Simulation summary

- (110)-oriented MgSc2S4 thiospinel surface, terminated by half a layer of S, with half a layer of Sc, half a layer of S and MgScS2 beneath, from the bulk band edges: DFT-r2SCAN VBM depth below vacuum 6.5 eV
- (10-11)-oriented hexagonal FeInO3 surface in P6_3/mmc, terminated by half a layer of O, with half a layer of FeO, half a layer of In, half a layer of FeO, half a layer of O and In beneath, from the bulk band edges: r2SCAN+U VBM depth below vacuum 6.3 eV
- Li2CaGeO4 in I-42m, (101) surface, ending in half a plane of Ca over O, from the bulk band edges: DFT-r2SCAN VBM depth below vacuum 5.2 eV
- (001)-oriented triclinic PrMoO4Br surface in P-1, O-terminated, with Br and Mo beneath, from the bulk band edges: DFT-HSE06 (remark: 4f levels left out) VBM depth below vacuum 8.1 eV
- (010)-oriented orthorhombic Ta3O7F surface in Cmmm, O-terminated, with Ta beneath, from the bulk band edges: DFT-HSE06 VBM depth below vacuum 7.0 eV
- Ca2V2O7(O2) in C2/c, (110) surface, ending in 2 O over CaO2, from the bulk band edges: DFT-r2SCAN VBM depth below vacuum 7.0 eV
- (11-23)-oriented rhombohedral Li7NbO6 surface in R3, Li-terminated, with Li and Li beneath, from the bulk band edges: DFT-HSE06 VBM depth below vacuum 5.6 eV
- (312)-oriented tetragonal ordered Ba0.8Sr0.2F2 surface in I4/m, Ba4SrF10-terminated, with Ba4SrF10 beneath, from the bulk band edges: DFT-r2SCAN VBM depth below vacuum 7.2 eV
- (01-11)-oriented langasite-type La3Zn3Ge2SbO14 surface, O-terminated, with Zn beneath, from the bulk band edges: DFT-HSE06 VBM depth below vacuum 7.9 eV
- CsSnSe3 in P-1, (010) surface, ending in Cs over Se, from the bulk band edges: DFT-HSE06 VBM depth below vacuum 5.0 eV
- (110)-oriented stannite Cu2MnSnSe4 surface, Cu2Se2-terminated, with MnSnSe2 beneath, from the bulk band edges: DFT-r2SCAN VBM depth below vacuum 5.5 eV
- (100)-oriented cubic Ba2CoWO6 surface in Fm-3m, terminated by half a layer of Ba, with O beneath, from the bulk band edges: r2SCAN+U VBM depth below vacuum 3.5 eV